Computed values

According to GGA-PBEsol, a (0001)-oriented omega-phase zirconium surface (slab thickness = 8.3 Å) has an average DOS within approximately ±0.2 eV of the Fermi level of 1.467 states/eV per atom.
According to AM05, a (111)-cut slab of Cu1 Ni3 (ca. 8 Å thick) has a WF of 5.1 eV.
According to GGA-PBE, the v_O[0] defect (site 4 of 4) in Ba2 Cu2 La1 O7 Tl1 [#25] (26-atom cell, chemical potentials of the pure elements) (remark: doubtful: it includes the strain energy of another functional's geometry) has a defect formation energy of 2.3 eV.
At the GGA-PBE level, the (001) surface of HfZrN2 [I41/amd] (6.8 Å film) shows a WF of 2.2 eV.
According to AM05, a (010)-oriented Cr1 Hf1 N3 Ta1 surface [#44] (slab thickness = 8.7 Å) has an average DOS within approximately ±0.2 eV of the Fermi level of 0.287 states/eV per atom, a spin polarization near E_F of -31.83 % and a maximum spin magnetic moment on a single atom of 2.398 μ_B.
According to GGA-PBEsol, a (100)-oriented nickel monosilicide surface [#59] (slab thickness = 17.7 Å) has a WF of 4.9 eV. In experiments on NiSi (Pnma), the work function is 4.84 eV (approximate value).
At the r²SCAN+D3(BJ) level, Bi3 S2 Sb1 Te4 [#8] shows a computed band gap of 0.6 eV.
At the GGA-PBE level, a neutral Cd interstitial in CdZnSSe [P3m1] (under +1% of biaxial strain in the (0001) plane (on the ordered crystal's own axes), 36-atom cell) shows a largest atomic shift in the host crystal of 0.156 angstrom.